First-principles data

Calculations on MoOCl4 on CH3/Mo(110) at a precoverage of 7.1 CH3/nm² (periodic surface cell of 1.12 square nanometres) with rev-vdW-DF2 (remark: this method missed its lab check on clean surfaces; the layer rearranges into a higher form than its reference, and a lower one may exist) yield a binding energy to the surface (negative if bound) of -3.04 eV.

Calculations on F substituting for one Rh atom in the first layer of the Rh(111) surface (structural relaxation displaces fluorine from the site) with rev-vdW-DF2 (remark: this method missed its lab check on pure metals) yield a formation energy of substitutional F on the Rh site relative to HF(g) − 1/2 H2(g) and Rh(s) of 1.14 eV and a solute segregation energy (zero at the corresponding site 4.3 Å deep, negative where this site is more stable) of -2.71 eV.

Calculations on Co(acac)2 adsorbed on Co/Si-terminated CoSi2(110) (acac: acetylacetonate) with rev-vdW-DF2 (remark: this method missed its lab check on binding energies) yield a ΔG of adsorption at 200 °C and a pressure of 10 Pa, harmonic adsorbate model of -1.44 eV, a ΔG of adsorption at 300 °C and a pressure of 10 Pa, harmonic adsorbate model of -1.10 eV and a ΔG of adsorption at 400 °C and a pressure of 10 Pa, harmonic adsorbate model of -0.76 eV.

Calculations on a single Cu adatom on one layer of pseudomorphic Cu on Ir(111) with r²SCAN+rVV10 (remark: the added element's arrangement is assumed) yield a shortest adatom–Cu bond length at the global-minimum site of 2.34 Å, an adatom z coordinate at its ground-state site, with the clean surface's topmost atom at z = 0 of 1.68 Å, an atoms-in-molecules (AIM) charge at the lowest-energy site of -0.01 e, an unsigned Hirshfeld spin moment of the adatom in its ground-state adsorption site of 0.00 μ_B and a hcp versus fcc hollow energy difference, hcp minus fcc of 0.035 eV.

Calculations on the ligand transfer F* + SiCl4 → Cl* + SiFCl3, which hands Cl to a top Zr atom (originally bonded to 6 F) on β-ZrF4 (100) facet (in-plane supercell area: 1.54 nm2) with ωB97M-V//r²SCAN+rVV10 (remark: r2SCAN+rVV10 missed its lab check on barriers) yield a barrier height measured from the adsorbed state of 0.86 eV, an E_TS relative to the separated reactants of 0.29 eV, an E_TS − E_products(ads) of 1.00 eV and a max_(i<j) (E_j − E_i) along the reaction path, including desorption of 0.86 eV.

Calculations on aqueous [Ga(NH3)4(H2O)2]³⁺ (octahedral, singlet) with B3LYP-D4/C-PCM with no outer waters yield a maximum harmonic vibrational wavenumber of 3805 cm-1.

Calculations on the etch step (*Si)3SiH + Br2(g) → (*Si)2SiHBr + *SiBr (Br2 breaking the Si-Si back bond) on (111) surface of silicon with one H atop every top-layer Si atom (in-plane supercell area: 1.15 nm2) with r²SCAN+rVV10 yield a ZPE(TS) − ZPE(adsorbed state) of 0.01 eV, a change in zero-point energy from the separated reactants to the transition state of 0.01 eV and a zero-point vibrational energy correction to the adsorption energy before reaction of 0 eV.

Calculations on monolayer H-MoSTe (Te-Mo-S from bottom to top) on monolayer WSe2 with AbA CaC stacking (bottom-up stacking notation, uppercase anions, strained into a commensurate 1×1 cell) with optB86b-vdW (remark: not checked against measurements; sensitive to the choice of valence shells) yield an energy relative to AbA BcB stacking of -6.30 meV per unit cell and a perpendicular distance between facing atomic planes of neighbouring layers of 3.378 Å.